Simulation summary

a free-standing (100) film of 6 cation layers cut from polar orthorhombic (Pca21) HfO2, polar axis c, 1×2 cell, bare, doped with 1 Ce for Hf per 51 Å² cell, dopants in the second cation layer
functional: r²SCAN+rVV10
remark: this method missed its lab check
segregation energy from the film's middle (negative if favorable): -0.115 eV per Ce

GaN(10-10), with one F on each top Ga and one H on each top N, Cl atom (bonded to Ga of the surface; accepting an H bond from N) of reacted SiMe3Cl (split into C3H9FSi (with F from the slab, with no bond to the surface) and Cl (on Ga)), surface coverage 1.01 nm⁻²
functional: r²SCAN on r²SCAN+rVV10 geometries
remark: other products may be lower
Bader charge of Cl (ground state): -0.59 e
Bader charge of Cl (with the core hole, counting its charge): 0.10 e
adsorbate's gain of Bader electrons with the core hole (which overstates the charge transfer): 0.27

SiH3N(CH3)2 adsorbate on the NiSi(111) slab with mixed Ni–Si termination and a pre-existing adlayer of 8.6 CO units per nm², slab cell with a surface area of 1.16 nm²
functional: RPBE//rev-vdW-DF2
remark: the same calculation in rev-vdW-DF2 missed its lab check on clean surfaces; the surface itself rearranges; an adsorbed state may be short-lived; it may split as it lands; it binds differently on the clean surface
change in adsorption energy from the clean surface (positive if weaker): 0.45 eV

monoclinic HfO2 (P21/c, monoclinic), complex formed by N at the O position and N at the O position, 4-fold Hf-coordinated O site (mean distance 2.20 Å) and 4-fold Hf-coordinated O site (mean distance 2.20 Å), total magnetic moment 0 μB for q = 0 and 1 μB for q = -1, metastable configuration for q = 0
functional: HISS
remark: one charge is never the lowest (negative U); a lower electronic state was found; the carrier changes its orbital on the way; the host also self-traps holes; such barriers missed their lab check, and real ones can be far lower
classical capture barrier from the configuration-coordinate curves (hole capture at charge -1): 0.16 eV
Marcus capture barrier (hole capture at charge -1): 0.01 eV

Ga2O3(010) (β phase, bare surface), reaction GaCl3* + TMEDA(g) → GaCl3(TMEDA)* (TMEDA = tetramethylethylenediamine) at a top Ga atom (originally bonded to 3 O), 1.37 nm² slab cell
functional: ωB97M-V//r²SCAN+rVV10
remark: not checked against measurements; a state may be metastable; the surface is metastable, as it has a lower form
reaction energy of the ligand's uptake: -1.73 eV

an O vacancy with added H near the interface of monoclinic HfO2(001) on amorphous SiO2, 0.5 Å into the monoclinic HfO2 from interface 2
functional: DFT-r2SCAN
remark: one site in one model; includes a wider rearrangement of the stack; not checked against measurements
binding energy (positive if bound) relative to a free H atom (charge +1 before and after): 3.55 eV
binding energy (positive if bound) relative to a free H atom (Fermi level at mid-gap of monoclinic HfO2): 3.34 eV

amorphous SiO2 slab bearing 4.1 OH per square nanometer of surface, band of the symmetric Si-O stretch of OH bonded to Si (mixed with the Si-O stretch of OH bonded to Si; one mode per cell), 1.5 nm² per periodic cell
functional: DFT-PBEsol
remark: not checked against measurements; one small patch, and a learned potential made the glass
infrared intensity (per cell, field normal to the surface): 12 km/mol

Cl in place of O in the a-Ta2O5 stack between TiN(001) electrodes, with an added 5.2 O/nm², interface #1, 2.2 Å from the electrode's outermost atomic layer, first shell of 1 Ta and 1 Ti, 8.6×10¹³/cm²
functional: DFT-r2SCAN
remark: one site in one model
number of Bader electrons that the electrode gains from the defect: 0.39
length of the Cl atom's shortest bond, to Ta: 2.360 Å
Bader charge of the Cl atom: -0.62 e

InGaZnO4 (P2/m), W on Ga's site, Ga and Zn ordered in rows, charge +2, spin 1/2, about Cs symmetry, nucleus: O with 1 W at 1.93 Å and 3 In at 2.29 to 2.32 Å, 1.93 Å from the atom with the most spin
functional: r²SCAN on HSE06 geometries
remark: sensitive to the k-mesh
quadrupole coupling eQVzz/h of ¹⁷O: 1.08 MHz
net spin on the atom (in its Voronoi cell): 0.061 electrons

Si(111):OH (1 ML OH on the top Si atoms) after substitution of 0.9 OH nm⁻² by Cl, 1.15 nm² slab cell
functional: rev-vdW-DF2//r²SCAN+rVV10
remark: r2SCAN+rVV10 missed its lab check on level shifts
shift of the vacuum level from the unmodified surface (against the potential deep in the slab): 0.22 eV

sapphire (Al2O3), complex formed by Zn at the Al position and Cl at the O position, ground-state configuration in each charge state
functional: DFT-r2SCAN
remark: not checked against measurements
transition level above valence band (+1/0): 0.18 eV
pressure coefficient of the transition level's height above the valence band (+1/0): -6 meV/GPa
pressure coefficient of the transition level's depth below the conduction band (+1/0): 56 meV/GPa

amorphous Si3N4 with NH2 and NH surface densities of 4.3 and 4.3 nm⁻², etch step (*N)3SiF + HCl(g) → (*N)2SiClF + *NH (HCl breaking the Si-N back bond), at the silicon atom that originally has one 1.60 Å Si-F bond and 1.73, 1.76 and 1.78 Å Si-N bonds, losing the 1.73 Å bond, 1.16 nm² per cell
functional: rev-vdW-DF2//r²SCAN+rVV10
remark: r2SCAN+rVV10 missed its lab check on barriers; a higher saddle may lie on the way; a lower path may exist; its edge-sharing tetrahedra may be unusually reactive; one patch of a glass that a learned potential made; one site of one small amorphous model; the surface is metastable, as it has a lower form
transition-state energy (relative to the separated reactants): 0.49 eV

the aqueous cleavage of the Si-O bond of Si(OSiH3)F2-OSiH3 (a cluster model of SiO2) by H3PO4, 2 further explicit waters, etchant at 1 mol/L, associative path
functional: PBE0-D3(BJ)/SMD//B3LYP-D4
remark: this method missed its lab check
Gibbs energy barrier at 25 °C (largest rise from the reactants or any minimum reached first): 63.3 kJ/mol
log10 of the Eyring rate per bond in s⁻¹ (25 °C, 1 mol/L of etchant): 1.7

initially bare Ru(10-10), after adsorbing 4.4 F per nm², 0.92 nm² cell
functional: RPBE//r²SCAN+rVV10
remark: its electronic state is in doubt; r2SCAN+rVV10 missed its lab check on level shifts; r2SCAN+rVV10's magnetism here may be an artefact
work function: 5.75 eV
change in work function from the unmodified surface: 1.18 eV

polar orthorhombic (Pca21) HfO2 with Al on 3.12% of the cation sites and P on 3.12% of the cation sites, stress-free, one quasi-random Hf30AlPO64 cell
functional: r²SCAN+rVV10
remark: a more distorted form of the stress-free polar phase is lower
mean Born effective charge of Al: 3.41 e
mean Born effective charge of Hf: 5.18 e
mean Born effective charge of P: 4.15 e
mean Born effective charge of O: -2.55 e

amorphous In-Ga oxide (In:Ga = 1:2), Ga atom (bonded to 4 O; 3.36 Å from the defect) at interstitial H (charge -1; as H on metal; nearest metals Ga at 1.5 Å, Ga at 2.5 Å, Ga at 3.0 Å, Ga at 3.1 Å and Ga at 3.3 Å)
functional: HSE06 on r²SCAN geometries
remark: such values missed their lab check; a learned potential made the glass; usually not the lowest form at this charge; the sign means little, as η is near 1
quadrupole coupling C_Q of ⁷¹Ga: -12.5 MHz

Si-site vacancy close to the interface of a ZrO2/SiO2 bilayer on Si(001), site coordinated to 4 Si in the Si layer, 1.7 Å below its upper (001) interface with SiO2 (interface 1)
functional: DFT-HSE06
remark: one site in one model; the defect moves or rebonds away from this site; this method missed its lab check
isotropic Si-29 hyperfine coupling of the atom with the most spin (charge state +1): -271.4 MHz

InMe3 adsorbed on AlN(10-10), with one OH on each top Al and one H on each top N, associative (non-dissociative) adsorption at 1.08 nm⁻²
functional: r²SCAN+rVV10
remark: not checked against measurements; the surface is metastable, as it has a lower form
adsorption energy (negative if bound): -1.00 eV

cubic BN, complex formed by Mg at the B position and C at the N position, defect charge +1, electron spin 1/2, point symmetry ~C1
functional: PBEsol on HSE06 geometries
remark: probably depends on the cell's size
net spin on all the B atoms: 0.05 electrons
net spin on all the C atoms: 0.02 electrons
net spin on all the Mg atoms: 0.02 electrons
net spin on all the N atoms: 0.91 electrons

P on Ti's site in amorphous Ti35Al15N50, mean over sites
functional: DFT-r2SCAN
remark: not checked against measurements; a learned potential made the glass
substitution energy (against bulk P and bulk Ti): 3.81 eV

bare (110) face of RuAl, C atom (bonded to 3 H and Pt; one of 2 alike) of intact adsorbed Pt(MeCp)Me3, surface coverage 1.00 nm⁻²
functional: RPBE ΔSCF on r²SCAN+rVV10 geometries
remark: its lab check passed, but had no case like this; partly dissociated, with a bond stretched by over 18%; at best metastable, as a reacted form is lower
core-level C 1s binding energy (from the Fermi level, calibrated to one measured line): 283.28 eV

the gas-phase reaction GeMe3(OAc) → GeMe3 + OAc
functional: a collision-limit estimate on CCSD(T)//PBE0-D3(BJ)
remark: not checked against measurements; the program warned about an electronic state
log10 of an upper bound on the high-pressure rate constant in s⁻¹ (200 °C): -29.2
log10 of an upper bound on the high-pressure rate constant in s⁻¹ (300 °C): -20.8
log10 of an upper bound on the high-pressure rate constant in s⁻¹ (400 °C): -14.8

clean (110) facet of RuO2, ordered monolayer of the thiol C8H18S (R-SH → RS* + H*, R = octyl, H* on a surface anion), packing density 2.55 molecules/nm², 1 per supercell
functional: rev-vdW-DF2
remark: this kind of calculation missed its lab check; r2SCAN+rVV10's magnetism here may be an artefact; without spin, though the layer may be magnetic
monolayer thickness (from the uncoated surface's top atom to the molecules', not counting H): 5.4 Å

non-crystalline ZrSiO4, one Kr atom, guest stationary in the most stable position of one cell, its centre 2.37 Å from the nearest atom of the empty glass, nearest guest–host pair Kr–O at 2.79 Å
functional: r²SCAN+rVV10
remark: a learned potential made the glass
Bader charge of Kr: 0.02 e
largest displacement of an atom of the glass: 0.44 Å
strain energy of the glass: 0.28 eV

Al2Ti (Cmmm, orthorhombic), complex formed by a Ti monovacancy and a N interstitial defect, a < b setting
functional: DFT-r2SCAN
relaxation volume (216-site supercell): 0.2 Å³
distance from the defect atom to the nearest Al atom: 1.98 Å
distance from the N defect atom to the center of the vacant site: 2.19 Å
Bader charge of the N defect atom: -2.39 e

gaseous Cu(nacnac)(CNMe), name: (N,N'-dimethyl-2,4-pentanediiminato)(methyl isocyanide)copper
functional: G0W0@ωB97X-D3(BJ)//ωB97X-D3(BJ)
remark: not checked against measurements
binding energy of occupied level 13 (counted from the highest, with levels of like energy grouped): 13.0 eV
binding energy of occupied level 14 (counted from the highest, with levels of like energy grouped): 13.1 eV
binding energy of occupied level 15 (counted from the highest, with levels of like energy grouped): 13.3 eV
binding energy of occupied level 16 (counted from the highest, with levels of like energy grouped): 13.4 eV
binding energy of occupied level 17 (counted from the highest, with levels of like energy grouped): 13.8 eV
binding energy of occupied level 18 (counted from the highest, with levels of like energy grouped): 14.0 eV

H interstitial near the interface between Al2O3 and As-terminated GaAs(001), 8.8 Å into the GaAs from interface 1, the upper As-terminated (001) face of GaAs against Al2O3, bonded to 1 As + 1 Ga at charge +1, bonded to 1 Ga at charge -1
functional: DFT-r2SCAN
remark: one site in one model; shallow levels aren't counted
stable charge with the Fermi level at the VBM of GaAs: 1 e
stable charge with the Fermi level at the CBM of GaAs: -1 e

Ni2Si (Pnma, orthorhombic), Ni interstitial
functional: DFT-r2SCAN
remark: this method missed its lab check on diffusion in compounds; the path runs obliquely to this direction
migration barrier (along a): 0.29 eV
activation energy of diffusion, formation plus migration (along a, stoichiometric crystal at 300 °C): 3.62 eV

amorphous SiCN:H with a hydrogen content of 21 at.% (simulation cell Si46N32C26H28), reaction Si-H + HCl → Si-Cl + H2 of one molecule with one Si-H bond, one typical 1.5 Å bond, first coordination shell of the target Si: 1 × H at 1.50 Å and 3 × C at 1.78, 1.82, 1.97 Å, leaving H 1-fold coordinated by Si
functional: PBE0-D3(BJ) on r²SCAN+rVV10 geometries
remark: barely checked against measurements; the glass is a bond-switching model; other bonds change too; this glass's gap and easiest reactions may be those of defects; probably about 0.2 eV too low, to judge by coupled cluster on molecules
transition-state energy (relative to the free gas and the empty glass): 0.92 eV
activation barrier (from the molecule's lowest state beside the bond): 1.49 eV

Al-N hydrolysis TS in water, Al(OH)F(H2O)-NHAl(OH)2(H2O) cluster model of AlN, 3 further explicit waters, in pure water, hydrolysis; at this point: Al-N breaks
functional: B3LYP-D4/C-PCM
Al-N distance (bond to the leaving group): 2.886 Å
magnitude of the imaginary frequency: 98 cm-1

rutile O2Sn, Sc at the Sn position, net magnetization 2 μB (q = +1), 1 μB (q = 0)
functional: HISS + one-dimensional multiphonon theory with HSE06 coupling
remark: such values missed their lab check badly, and real capture can be far faster
direct multiphonon capture cross-section at 300 K (hole capture at charge 0): 6.4e-15 cm²

Co_i in amorphous Ta3N5, charge state +2, E_F at midgap, averaged over the lowest-energy site of each cell
functional: HSE06 on r²SCAN geometries
remark: not checked against measurements; a learned potential made the glass; the glass settled further in some cells
solution energy (against a free Co atom): -5.06 eV